Calculated properties

Formula  Case  Theory  Remark  log₁₀ of the uptake-rate ratio of TiN(100) to Si3N4 at 250 °C  log₁₀ of the uptake-rate ratio of TiN(100) to Si3N4 at 350 °C
clean TiN(100) versus NH2/NH-terminated amorphous Si3N4 (4.3 and 4.3 nm⁻², respectively)  initial uptake of (1-ethyl-1,4-cyclohexadiene)(ethylbenzene)ruthenium after the inhibitor pyridine (100 Pa; a full layer wherever it stays), precursor pressure at the surface 10 Pa  transition-state theory on r²SCAN+rVV10 (no better than guessing on published processes)  this method missed its lab check on sticking probabilities; first steps on ideal surfaces, not a film's selectivity; one patch of a glass that a learned potential made; the slab has a lower form; this approach missed its lab check on selectivity; uptake on Si3N4 is rough; uptake on TiN(100) may be too low  -44.4  -37.7